Computed values

According to rev-vdW-DF2, Ru(Me-amd)2(CO)2 adsorbed on Ru(0001) precovered with 10.1 H per nm² (1.59 nm² cell, Me-amd: N,N'-dimethylacetamidinate) (remark: the search may have missed a lower arrangement of the layer) has a net Bader charge on the adsorbate of -0.83 e, a work function change on adsorption of -1.50 eV and a highest harmonic wavenumber of the adsorbate of 3052 cm-1.
At the r²SCAN+rVV10 level, adsorption system of H$_{2}$Se on hydroxylated Al$_{2}$O$_{3}$(0001) (α phase), 15.3 bridging OH nm^-2 (molecularly adsorbed at 0.73 per nm²) shows a net Bader charge on the adsorbate of -0.05 e and a vacuum level shift on adsorption of 0.37 eV.
At the rev-vdW-DF2 level, Al(dmap) adsorbed on Al-terminated θ-CuAl2(001) precovered with 2.7 dmap per nm² (1.83 nm² cell, dmap: 1-dimethylamino-2-propoxide) (remark: the surface itself rearranges; the search may have missed a lower arrangement of the layer) shows a net Bader charge on the adsorbate of 0.03 e, a work function change on adsorption of -0.39 eV and a highest harmonic wavenumber of the adsorbate of 3034 cm-1.
At the r²SCAN+rVV10 level, C$_{2}$H$_{2}$ adsorbate on the (0001) surface of α-quartz SiO$_{2}$ with a geminal silanol coverage of 9.7 per nm² (molecularly adsorbed at 0.70 per nm²) (remark: some Bader basins are ill defined) shows a net Bader charge on the adsorbate of 0.01 e.
At the r²SCAN+rVV10 level, H2O adsorbed on Mo(110), with half a layer of O in threefold hollows (2×1) (coverage 0.89 per nm², intact) shows a net Bader charge on the adsorbate of 0.05 e and a work function change on adsorption of -0.64 eV.
According to r²SCAN+rVV10, Si(100)-(2×1) with one NH$_{2}$ and one H on each dimer (NH$_{2}$ all on the same side of the row) and adsorbed HCl (molecularly adsorbed at 0.85 per nm²) (remark: at best metastable, as a reacted form is lower in r2SCAN+rVV10) has a net Bader charge on the adsorbate of -0.03 e and a vacuum level shift on adsorption of 0.22 eV.
At the r²SCAN+rVV10 level, DMA on clean Ir(111) (molecularly adsorbed at 0.98 per nm²) shows a net Bader charge on the adsorbate of 0.21 e and a work function change on adsorption of -1.27 eV.
According to r²SCAN+rVV10, AlMe2Cl adsorbed on bare 4H-SiC(11-20) (molecularly adsorbed at 0.93 per nm²) has a net Bader charge on the adsorbate of 0.03 e and a vacuum level shift on adsorption of -0.74 eV.
At the r²SCAN+rVV10 level, HfCp2Me2 adsorbed on TiN(111), with a full layer of NH in the places of the next N (molecularly adsorbed at 1.08 per nm²) (remark: an idealized termination) shows a net Bader charge on the adsorbate of -0.01 e and a work function change on adsorption of 0.28 eV.
At the r²SCAN+rVV10 level, CoCp2 adsorbed on hydroxylated hexagonal La2O3(0001), with 10.0 OH per nm² (molecularly adsorbed at 0.83 per nm²) (remark: one of several forms of this termination; the surface is metastable, as it has a lower form) shows a net Bader charge on the adsorbate of -0.02 e, a vacuum level shift on adsorption of -0.11 eV and a magnitude of the adsorbate's Hirshfeld spin moment of 0.98 μB.
According to rev-vdW-DF2, surface-bound SiH$_{2}$I on silicon-terminated Mo$_{5}$Si$_{3}$(110) has a net Bader charge on the adsorbate of -0.29 e, a work function change on adsorption (one adsorbate per 1.01 nm²) of 0.19 eV and a highest harmonic wavenumber of the adsorbate of 2104 cm-1.